r²SCAN+rVV10 run on uncovered (111) face of copper, Ge atom (bonded to 4 N) of intact adsorbed Ge(NMe2)4, surface concentration Γ = 1.14 nm⁻² finished: Ge-N bond length (min) = 1.82 Å, length of the longest germanium–nitrogen bond = 1.90 Å, vertical distance above the highest heavy atom of the adsorbate-free surface = 3.5 Å